compound & space group & case & theory & remark & result \\
\hline
clean (0001) surface of ruthenium & - & band of the bend of CH bonded to two C and Ru (mixed with the C-C stretch of CH bonded to two C and Ru; the highest in wavenumber of 7 such; 2 modes per cell) at the reacting site after the step RuCp2 → Ru(C5H5)* + C5H5*, simulation cell of 1.0 nm² & r2SCAN+rVV10 & the product may have lower forms & portion of the band attributable to the stated motion 62 % \\
AlN & - & $\mathrm{B_{Al}}$–$\mathrm{S_{N}}$ complex, charge 0, spin 1/2, about Cs symmetry, nucleus: Al with 4 N at 1.90 to 1.97 Å, 3.24 Å from the atom with the most spin & DD-PBE0 on HSE06 geometries & this charge is never the stable one & ²⁷Al quadrupolar coupling constant 3.17 MHz; integrated spin magnetization in the atom's Voronoi volume 0.026 electrons \\
(111)-oriented bixbyite In$_2$O$_3$ with a bare surface & - & C atom (bonded to 3 H and C) of intact adsorbed EtOH, areal coverage of 0.56 per square nanometer & PBEsol ΔSCF on r2SCAN+rVV10 geometries & - & BE(C 1s) relative to E$_{vac}$ of the surface prior to adsorption (single-line experimental calibration) 290.47 eV \\
exchange reaction SiH$_3$Br(g) + AlH$_3$(g) → SiH$_4$(g) + AlH$_2$Br(g) & - & - & ωB97X-D3(BJ) & - & entropy change from separated reactants to the transition state on the singlet potential energy surface at 298 K and 1 bar -129.0 J/(mol K); ΔZPE‡ (singlet, relative to separated reactants) 10.3 kJ mol⁻¹ \\
rhombohedral GeTe & R3m, rhombohedral & polar rhombohedral structure, in compression along [2-1-10], other stresses relaxed & r²SCAN & - & tensile modulus at low strain 65 GPa \\
the aqueous cleavage of the Ge-O bond of Ge(OH)-OGeOH (a cluster model of GeO) by HCl & - & 3 further explicit waters, etchant at 1 mol/L, its parts already together, associative path & ωB97M-V/SMD//B3LYP-D4 & this method missed its lab check & electronic energy of INT1 (adduct) relative to the isolated reactants -97.5 kJ mol⁻¹; electronic energy ΔE of the second TS (transfer of H) measured from the separated reactants -61.4 kJ mol⁻¹; INT2 (adduct) electronic energy relative to infinitely separated reactants -75.9 kJ mol⁻¹; E$_{elec}$(TS3, H transfer) − ΣE_elec(isolated reactants) -60.1 kJ mol⁻¹; electronic energy of the third intermediate (an adduct) with respect to the isolated reactants -82.8 kJ mol⁻¹; electronic energy of the fourth transition state relative to the separated reactants (Ge-Cl forms and Ge-O breaks) -61.2 kJ/mol \\
anatase (TiO$_2$) & - & $\mathrm{Ru_{i}}$ diffusion, path: the lowest for long-range travel, charge +4 & r²SCAN & a rival form or path lies close; the supercell may bias an open shell's anisotropy; not checked against measurements & slope of migration energy vs. tensile biaxial strain in the (001) plane 153 meV/%; smallest signed change in migration barrier per unit tensile strain over all orientations, uniaxial stress along [100] 17 meV/%; upper limit over orientations of the slope of hopping barrier versus tensile strain, uniaxial loading along [100] 107 meV/% \\
InP & - & $\mathrm{N_{P}}$–$\mathrm{V_{P}}$ complex, charge 0, spin 1/2, about C1 symmetry, nucleus: In with 4 P at 2.56 to 2.57 Å, 4.27 Å from the atom with the most spin & HSE & this charge is never the stable one; the isotropic part lacks core polarization & smallest-magnitude principal component of the indium-115 hyperfine interaction 95.7 MHz; intermediate-magnitude principal value of the ¹¹⁵In hyperfine tensor 97.6 MHz; principal ¹¹⁵In hyperfine coupling constant of largest magnitude 112 MHz \\
the reaction Rh(EtCp)(chd)* → Rh(cyclo[C(CHCH3)CHCHCHCH])(chd)* + H* on Rh(111) precovered with 7.6 O per nm² & - & 1.57 nm² cell, chd: 1,3-cyclohexadiene & rev-vdW-DF2 & the layer has a lower arrangement that the search missed; the barrier may be too high, as the path starts above the reactants' lowest state; counts from the reactant's rearranged layer; the top may be too high, as its layer is in a higher form than the reactant's; the search may have missed a lower arrangement of the layer & breaking C-H bond distance at the TS 1.50 Å; magnitude of the TS imaginary frequency with the slab atoms held fixed 874 cm-1; net atomic Bader charges summed over the adsorbate in the transition state 0.42 e; zero-point energy correction to the forward activation energy -0.20 eV \\
Ni(cyclo[C(CHCH3)CHCHCHCH])(EtCp) adsorbed on Ni/Si-terminated NiSi(010) (axes b < a < c) & - & - & rev-vdW-DF2 & this method missed its lab check; an adsorbate's ring lies on the surface, and has nearly left its metal & E$_{form}$ (ref. Ni(s), CH$_4$(g), H$_2$(g)) 11.79 eV \\
alpha-Al2O3 & R-3c & Ni on Al's site, charge 0, spin 1/2, about C1 symmetry, nucleus: O with 3 Al at 1.84 to 1.94 Å and 1 Ni at 1.94 Å, 1.94 Å from the atom with the most spin & DD-PBE0 on HSE06 geometries & - & Fermi contact hyperfine coupling a$_{iso}$ of ¹⁷O -35.4 MHz; ¹⁷O anisotropic HFCC A$_{aniso}$ (A∥ = A$_{iso}$ + 2A_aniso) -7.11 MHz; integrated spin magnetization in the atom's Voronoi volume 0.033 electrons \\
amorphous mixed oxide of indium, gallium and zinc in the atomic proportions 1:1:4 & - & O atom (bonded to 1 In, 1 Ga and 1 Zn; 3.26 Å from the defect) at an O vacancy (charge 0; the missing O was bonded to 2 In and 2 Zn; nearest metals In at 1.5 Å, Zn at 1.8 Å, Zn at 2.2 Å, Ga at 3.0 Å and In at 3.1 Å) & r²SCAN & such values missed their lab check; a learned potential made the glass & ¹⁷O C_Q 3.76 MHz; electric-field-gradient (EFG) asymmetry η 0.13 \\
protolytic elimination of HI from Ta(OH)I$_4$ + H$_2$O to form Ta(OH)$_2$I$_3$ in the gas phase & - & - & transition-state theory with Eckart tunneling on PW6B95-D3(BJ)//ωB97X-D3(BJ) & the same calculation in ωB97M-V missed its lab check on rates & log10 k at 100 °C (high-pressure limit, k in cm³ molecule⁻¹ s⁻¹) -15.4; log10 k at 200 °C (high-pressure limit, k in cm³ molecule⁻¹ s⁻¹) -15.1; log10 k at 300 °C (high-pressure limit, k in cm³ molecule⁻¹ s⁻¹) -14.9; log10 k at 400 °C (high-pressure limit, k in cm³ molecule⁻¹ s⁻¹) -14.7 \\
HfO$_2$(001) (monoclinic, hydroxylated, bridging OH at 7.6 nm⁻²) & - & surface O atom (bonded to H and 2 Hf, and to Hf of the adsorbate; 0.2 Å above the adsorbate-free surface's top heavy atom) beside the adsorbed product of the step O-Hf(NMe2)3* + H2O → O-Hf(NMe2)2(OH)* + HNMe2 (earlier: Hf(NMe2)4 binds at O-H and loses NMe2 as HNMe2), areal coverage of 0.95 per square nanometer & HSE06 ΔSCF on r2SCAN+rVV10 geometries & its lab check passed, but had no case like this; the product may have lower forms & BE(O 1s) relative to E$_{vac}$ of the surface prior to adsorption (single-line experimental calibration) 537.14 eV; ΔBE(O 1s) vs. the substrate peak 1.83 eV \\
β-Si$_3$N$_4$ & P6$_3$/m, hexagonal & $\mathrm{C_{Si}}$–$\mathrm{Hf_{Si}}$ complex, charge -3, spin 1/2, about C1 symmetry, nucleus: N with 1 C at 1.38 Å, 1 Si at 1.70 Å and 1 Hf at 2.03 Å, 1.38 Å from the atom with the most spin & PBEsol on HSE06 geometries & - & ¹⁴N Fermi contact hyperfine constant -2.42 MHz; ¹⁴N anisotropic hyperfine constant b (A∥ = a + 2b) 5.07 MHz; ¹⁴N quadrupole coupling constant e²qQ/h 1.93 MHz; integrated spin magnetization in the atom's Voronoi volume 0.131 electrons \\
a-Ga-Zn-O (cation ratio Ga:Zn = 1:1) & - & hydroxyl's O at interstitial H (charge +1) & r2SCAN with a full core hole & such values missed their lab check; a learned potential made the glass; some sites include a lasting rearrangement of the glass & average O K-edge XAS onset for the 9 atoms with 1 Ga and 2 Zn nearest neighbors (σ$_{abs}$ = 0.25 Mb, 1 eV broadening, calibrated against the measured peak of ZnO) 533.91 eV; mean O K-edge absorption onset over the 5 sites bonded to 3 Zn (cross-section threshold 0.25 Mb, 1 eV broadening, calibrated to the measured ZnO peak) 533.76 eV; normalized first moment of the O K-edge absorption spectrum over 528–548 eV (1 eV broadening, calibrated to the measured ZnO peak, 32-site average) 539.51 eV; O K-edge absorption centroid (528–548 eV, 1 eV broadening, calibrated to the measured ZnO peak, minimum over 32 sites) 539.08 eV; centre of gravity of the oxygen K-edge X-ray absorption from 528 to 548 eV, with 1 eV broadening and the energy scale set by the measured ZnO peak, largest of 32 site values 540.07 eV; 1σ of the O K-edge XANES centroid (N = 32 sites) 0.26 eV \\